Compound, Space group, System, Method, Electron effective mass [m_e]
Zn₅STe₄, "R3m, #160", "+2.4% biaxial strain parallel to (0001), zero out-of-plane strain", PBEsol, 0.10
Sn3Ge5Se7Te, Pm, -, rev-vdW-DF2, 0.23